Calculated properties

Formula	System	Functional	Nitrogen–tantalum bond distance in the defect center [Å]
m-zirconium oxide	N–Ta complex (N_O–Ta_Zr), q = 0, 4-coordinate O site, point group C1	HSE06 at r2SCAN's lattice	1.977